compound & symmetry & system & method & result \\
\hline
ordered NiGe$_{0.25}$Si$_{0.75}$ & Pm & +2.25% shear, axes [100] and [001] & DFT (PBEsol) & computed band gap 0.00 eV \\
GeSe & - & sheet & GLLB-SC & computed lowest direct bandgap 1.507 eV \\